At the MS1 level, MgHg5SeTe5 (Cm) (remark: doubtful: it includes the strain energy of another functional's geometry) shows a ΔEf of -0.4 eV atom⁻¹.
At the N12 level, Mo3SnS7Te (P3m1) shows a density of states N(E) averaged over approximately EF ± 0.4 eV of 0.103 states/eV per atom.
At the r2SCAN+D3(BJ)-ATM level, a neutral As vacancy in Ba4Au2AsP (P2/m) (32-atom cell, from the pure elements) shows a ΔEf of 2.8 eV.
At the r2SCAN meta-GGA level, Zn_Pt in TaPt (Pmma) (1/16 substitution) shows a ΔE_sub of 1.4 eV.
According to r2SCAN meta-GGA, MgLa2O4(110) (Cmce) (10.0 Å thick film) has a calculated E_gap of 3.6 eV.
At the r2SCAN+rVV10 level, SrMg2CrN4(010) (Pmn21) (11.2 Å thick film) shows a calculated E_gap of 1.5 eV.
At the optB86b-vdW level, a thin (11-20)-oriented layer of InAu2SbBi2 (~9 Å thick, indexed on the ordered crystal's axes, outermost In replaced by Sn) shows an E_vac − EF of 4.4 eV.
At the HSE06 hybrid DFT level, ordered MoS0.5Te1.5 (P3m1) shows a calculated highest occupied to lowest unoccupied eigenvalue gap of 0.044 eV.
According to PBEsol+DMFT, P_Se (site 3 of 4) in ordered Hf0.75Ti0.25Se2 (P-3m1) (1/24 substitution) has a max. long-lived d moment (PM state) of 0.000 Bohr magnetons and a largest instantaneous d-shell moment m_inst of 1.464 Bohr magnetons.
At the DFT-LDA level, GeSnC3 (Imm2) (remark: doubtful: it includes the strain energy of another functional's geometry) shows a ΔEf of 1.1 eV atom⁻¹.
According to HISS+SOC, BaAgSbSe3(010) (P21/m) (6.3 Å thick film) has a calculated E_gap of 1.3 eV.
According to BEEF-vdW, Fr6Rb2Cu5Ag3 (Fmmm) has a calculated E_gap of 0.0 eV.
According to HSE06 hybrid DFT, Ga_Al (next to 3 As and 1 P) in Al6PAs5 (C222) (1/12 substitution) has a calculated maximum gap around the Fermi energy of 2.029 eV and a calculated highest occupied to lowest unoccupied eigenvalue gap of 2.029 eV.
At the GGA-PBEsol level, Ti_Hf in Hf2CrB6 (P-31m) (1/6 substitution) shows a ΔE_sub of -0.2 eV.
According to r2SCAN+SOC, the (110) surface of TaNbWRu (F-43m) (9.0 Å film) has an E_vac − EF of 4.6 eV.
According to r2SCAN meta-GGA, YNiO3 (Pnma) has a magnetic moment of 0.2 μ_B/atom.
According to LC-ωPBE, Sb substituting for Ge in SrZrGe2O7 (C2) (1 in 6) (remark: doubtful) has a calculated maximum gap around the Fermi energy of 7.052 eV.
At the r2SCAN+D3(BJ) level, Sb substituting for Ge in BeHgGeSe4 (I-4) (1 in 5) shows a total spin moment per cell of 0.926 Bohr magnetons and a highest spin magnetic moment among all atomic sites of 0.114 Bohr magnetons.
At the rSCAN level, Ta4AlC3 MAX phase shows a density of states N(E) averaged over approximately EF ± 0.4 eV of 0.304 states/eV per atom.
At the vdW-DF3-opt2 level, Ca3HfZr2N6(100) (C2/m) (7.0 Å thick film) (remark: doubtful: it includes the strain energy of another functional's geometry) shows a surface energy σ of 1.2 J m⁻².
At the r2SCAN+rVV10 level, V_H× in KBaCoH6 (F-43m) (36-atom supercell, elemental reference states) shows a ΔEf of 1.3 eV.
At the GGA-PBEsol level, Mn6Ge2P (P-62m) (remark: doubtful: it relaxed to a cell whose proportions differ from the given one's by over 8%) shows a polycrystalline transverse sound velocity of 3.249 km s⁻¹ and a Debye characteristic temperature from elastic data of 474.1 K.
At the PBEsol+D3(BJ) level, NpAsS(100) (P4/nmm) (9.5 Å thick film) shows a density of states N(E) averaged over approximately EF ± 0.2 eV of 1.863 states/eV per atom, a spin polarization P close to the Fermi level of 96.03 % and a highest spin magnetic moment among all atomic sites of 3.314 Bohr magnetons.
According to HISS, Lu5Ir2(001) (C2/c) (10.4 Å thick film) has an E_vac − EF of 3.3 eV.
At the HSE12s level, YZn2Ga2(100) (P4/nmm) (4.1 Å thick film) (remark: doubtful) shows a density of states N(E) averaged over approximately EF ± 0.2 eV of 0.352 states/eV per atom.
According to vdW-DF2, monoclinic V6C5(110) (C2/m) (4.2 Å thick film) has an E_vac − EF of 4.0 eV.
According to r2SCAN-L, RbSbS2 (P-1) (remark: doubtful: it includes the strain energy of another functional's geometry) has a ΔEf of -0.9 eV atom⁻¹.
According to GGA-PBEsol, CsPdO6I (P312) has an atomic volume of 17 Å3/atom.
At the HSE06 hybrid DFT level, Ca_Y (14-fold site) in Y5Ir3 (P63/mcm) (1/20 substitution) shows a density of states N(E) averaged over approximately EF ± 0.4 eV of 0.544 states/eV per atom.
At the N12 level, P substituting for Se (site 1 of 2) in La5AlSe8 (I-4) (1 in 16) (remark: doubtful) shows a ΔE_sub of 0.9 eV.
At the DFT-LDA level, HgCd2(001) (I4/mmm) (4.3 Å thick film) (remark: doubtful) shows an E_vac − EF of 4.5 eV.
At the N12 level, MgMnCo3O8 (C2) shows a highest spin magnetic moment among all atomic sites of 2.592 Bohr magnetons.